{"compound": "lime (CaO)", "method": "GW (G0W0@PBE)", "calculated Eg^dir [eV]": 6.210, "experimental value": "smallest direct gap 6.88 eV (NaCl structure, 2 K, at X)"}
{"compound": "hexagonal Gd4Zn3Si5", "space_group": "P-6m2", "method": "PBE+U", "magnetization M [μ_B/atom]": 2.40}